* Ir2PdSn4 (R-3m), Zn substituting for Sn (6-fold site), 1 in 16: HSE06 substitution energy E$_{sub}$ 0.99 eV
* macedonite (lead titanate), Cd$_{\mathrm{Ti}}$, 1 in 8: HSE06 (remark: doubtful: it includes the strain energy of another functional's geometry) substitution energy E$_{sub}$ 10.11 eV
* D019 MoIr$_3$, Sb$_{\mathrm{Mo}}$, 1 in 6: r²SCAN+SOC substitution energy E$_{sub}$ 2.11 eV
* Ti2GaN (P63/mmc), Bi substituting for Ti, 1 in 16: r²SCAN+SOC substitution energy E$_{sub}$ 5.76 eV